First-principles data

r²SCAN+U predicts that La$_{2}$CoSnO$_{6}$ (C2/m, monoclinic) has a computed volume deformation potential of the minimum direct band gap of 1.54 eV, a logarithmic derivative of the magnetic moment with respect to volume of 0.02 and a bulk modulus −V(∂P/∂V) of 147 GPa. r²SCAN+rVV10 gives C$_{14}$H$_{14}$MnN$_{10}$ (P2$_{1}$/c, monoclinic) a computed volume deformation potential of the minimum direct band gap of 1.72 eV, a logarithmic derivative of the magnetic moment with respect to volume of -0.04 and a bulk modulus −V(∂P/∂V) of 14.8 GPa. r²SCAN+rVV10 predicts that CsHoZnTe$_{3}$ (Cmcm, orthorhombic) (remark: 4f levels left out) has a computed volume deformation potential of the minimum direct band gap of 1.03 eV and a bulk modulus −V(∂P/∂V) of 22.1 GPa. r2SCAN meta-GGA predicts that Ba$_{2}$NdSbO$_{6}$ (R$\bar{3}$, rhombohedral) (remark: 4f levels left out) has a computed volume deformation potential of the minimum direct band gap of -8.34 eV and a bulk modulus −V(∂P/∂V) of 134 GPa. r²SCAN+U gives V(BF4)2 (C2/c) a computed volume deformation potential of the minimum direct band gap of -1.01 eV, a logarithmic derivative of the magnetic moment with respect to volume of -0.01 and a bulk modulus −V(∂P/∂V) of 7.7 GPa. r2SCAN meta-GGA gives Sr$_{2}$O(CN$_{2}$) (R$\bar{3}$m, rhombohedral) a computed volume deformation potential of the minimum direct band gap of 1.00 eV and a bulk modulus −V(∂P/∂V) of 73.5 GPa. r²SCAN+U gives CaCo3V4O12 (P1) a computed volume deformation potential of the minimum direct band gap of 1.45 eV, a logarithmic derivative of the magnetic moment with respect to volume of 0.29 and a bulk modulus −V(∂P/∂V) of 211 GPa. r²SCAN+rVV10 gives W$_{2}$MoSe$_{4}$S$_{2}$ (P3m1, trigonal) a computed volume deformation potential of the minimum direct band gap of -1.49 eV and a bulk modulus −V(∂P/∂V) of 35.4 GPa. r²SCAN+U gives MgMnSi$_{2}$O$_{6}$ (C2/c, monoclinic) a computed volume deformation potential of the minimum direct band gap of 0.85 eV, a logarithmic derivative of the magnetic moment with respect to volume of 0.07 and a bulk modulus −V(∂P/∂V) of 101 GPa. r2SCAN meta-GGA gives Pd$_{3}$(AsO$_{4}$)$_{2}$ (P$\bar{1}$, triclinic) a computed volume deformation potential of the minimum direct band gap of -1.01 eV and a bulk modulus −V(∂P/∂V) of 27.6 GPa. r²SCAN+U predicts that CsMnGa2(PO4)3·2H2O (C2/c) has a computed volume deformation potential of the minimum direct band gap of -1.47 eV, a logarithmic derivative of the magnetic moment with respect to volume of 0.00 and a bulk modulus −V(∂P/∂V) of 76.6 GPa. r2SCAN meta-GGA gives Gd4Zr3O12 (P-1) a computed volume deformation potential of the minimum direct band gap of 0.91 eV, a logarithmic derivative of the magnetic moment with respect to volume of 0.02 and a bulk modulus −V(∂P/∂V) of 164 GPa. r2SCAN meta-GGA gives HfCrFeAl (F$\bar{4}$3m, cubic) a computed volume deformation potential of the minimum direct band gap of 1.25 eV, a logarithmic derivative of the magnetic moment with respect to volume of 1.38 and a bulk modulus −V(∂P/∂V) of 131 GPa. r²SCAN+rVV10 predicts that MnSnS4 (P2/m) has a computed volume deformation potential of the minimum direct band gap of 3.67 eV, a logarithmic derivative of the magnetic moment with respect to volume of 0.24 and a bulk modulus −V(∂P/∂V) of 27.2 GPa. r2SCAN meta-GGA gives LuAsO$_{4}$ (I4$_{1}$/amd, tetragonal) a computed volume deformation potential of the minimum direct band gap of -6.02 eV and a bulk modulus −V(∂P/∂V) of 148 GPa. r2SCAN meta-GGA gives AgNbO$_{3}$ (R3c, rhombohedral) a computed volume deformation potential of the minimum direct band gap of 6.69 eV and a bulk modulus −V(∂P/∂V) of 146 GPa.